First-principles data

r2SCAN meta-GGA predicts that the (021) surface of MgSO4 (space group Pnma) (ending in 0.5 O (out of MgSO2) over half a plane of O, half a plane of O, MgSO1.5 (out of MgSO2) and O) has a displacement of surface oxygen atoms away from the middle of the slab of -0.42 angstrom.